Simulation summary

CoTa8Si3 (P422, no. 89) | r²SCAN | density 13.86 g/cm³ | mean distance to the nearest neighbour 2.559 Å | lattice constant a 6.184 Å | lattice constant c 4.985 Å | mean distance from Si to its 10 nearest neighbours 2.619 Å | mean distance from Co to its 10 nearest neighbours 2.572 Å
TiTa2Al4 (I4/mmm) | AM05 (remark: doubtful: the average over energy may be far from the value at the Fermi level itself, and can even change the other way) | density of states within about 0.2 eV of the Fermi level 0.394 states/eV per atom
HfTiSnO6 (P312) | r²SCAN | volume 11.4 Å³ per atom
Ge3Si2C (I-4m2, no. 119) | LDA | lowest optical phonon at the zone centre (negative if imaginary) 85.88 cm⁻¹